First-principles data

[r2SCAN+rVV10 on r2SCAN geometries] rearranged form of amorphous SiO2 with F, one impact of a neutral 35 eV Ar atom, incident along the normal, aimed at a point 0.1 Å from the highest atom, which is F, on a line that passes 0.10 Å from F 0.8 Å above the top and 1.02 Å from Si 0.4 Å below the top, slab at 0 K, at the moment of the greatest force on the projectile (remark: not checked against measurements; one trajectory, not a mean; a learned potential made the glass): potential energy relative to the slab at rest and the projectile at infinity = 14.07 eV